Calculated properties

second transition state in the aqueous cleavage of the Ge-Ge bond of Ge(OH)2-Ge on an edge of a ten-atom cage cut from germanium and capped with H, as on a (100) face (a cluster model of germanium) by HF2⁻, 3 further explicit waters, etchant at 1 mol/L, associative path; at this point: Ge-Ge breaks and H transfer
functional: B3LYP-D4/C-PCM
d(Ge–Ge) for the bond to the leaving group: 3.674 Å
magnitude of the imaginary vibrational frequency: 33 cm⁻¹

intermediate in the aqueous cleavage of the Ge-Ge bond of GeH2(GeH3)-GeH3 (a cluster model of germanium) by HF2⁻, 6 further explicit waters, etchant at 1 mol/L, direct path with no adduct; at this point: with the bond broken and a new group on the center
functional: B3LYP-D4/C-PCM
d(Ge–Ge) for the bond to the leaving group: 3.677 Å
interatomic distance between Ge and F in the new bond: 1.906 Å
angle between the newly formed bond and the leaving-group bond: 172 deg

third transition state in the aqueous cleavage of the Ge-Ge bond of Ge(GeH3)(OH)F-GeH3 (a cluster model of germanium) by HF, 3 further explicit waters, etchant at 1 mol/L, associative path; at this point: H transfer
functional: B3LYP-D4/C-PCM
d(Ge–Ge) for the bond to the leaving group: 4.314 Å
magnitude of the imaginary vibrational frequency: 720 cm⁻¹

third transition state in the aqueous cleavage of the Ge-Ge bond of GeH2(OH)-GeH3 (a cluster model of germanium) by NH2O⁻, 3 further explicit waters, etchant at 1 mol/L, associative path; at this point: H transfer
functional: B3LYP-D4/C-PCM
d(Ge–Ge) for the bond to the leaving group: 4.181 Å
magnitude of the imaginary vibrational frequency: 1349 cm⁻¹

second transition state in the aqueous cleavage of the Ge-Ge bond of Ge(OH)2F-GeH3 (a cluster model of germanium) by HF, 3 further explicit waters, etchant at 1 mol/L, associative path; at this point: Ge-Ge breaks and H transfer
functional: B3LYP-D4/C-PCM
d(Ge–Ge) for the bond to the leaving group: 3.539 Å
magnitude of the imaginary vibrational frequency: 90 cm⁻¹

first transition state in the aqueous cleavage of the Ge-Ge bond of Ge(GeH3)(OH)2-GeH3 (a cluster model of germanium) by HF2⁻, no further explicit waters, etchant at 1 mol/L, associative path; at this point: Ge-F forms
functional: B3LYP-D4/C-PCM
d(Ge–Ge) for the bond to the leaving group: 2.438 Å
magnitude of the imaginary vibrational frequency: 89 cm⁻¹
internuclear distance of the nascent Ge–F bond: 2.522 Å
∠(forming bond, bond to LG): 80 deg

second intermediate in the aqueous cleavage of the Ge-Ge bond of GeH(GeH3)(OH)-GeH3 (a cluster model of germanium) by HF with H3O⁺, 3 further explicit waters, etchant at 1 mol/L, its parts already together, associative path; at this point: with the bond broken and a new group on the center
functional: B3LYP-D4/C-PCM
d(Ge–Ge) for the bond to the leaving group: 4.177 Å
interatomic distance between Ge and F in the new bond: 1.825 Å
angle between the newly formed bond and the leaving-group bond: 87 deg

transition state in the aqueous oxidation of the Ge-Ge bond of GeH-Ge at a corner of a ten-atom cage cut from germanium and capped with H, as on a (111) face (a cluster model of germanium) by H2O2, 3 further explicit waters, etchant at 1 mol/L, one-step oxidation; at this point: 2 Ge-O bonds form, Ge-Ge breaks, O-O breaks and 4 H transfers
functional: B3LYP-D4/C-PCM
d(Ge–Ge) for the bond to the leaving group: 2.616 Å
magnitude of the imaginary vibrational frequency: 540 cm⁻¹
internuclear distance of the nascent Ge–O bond: 2.393 Å
∠(forming bond, bond to LG): 57 deg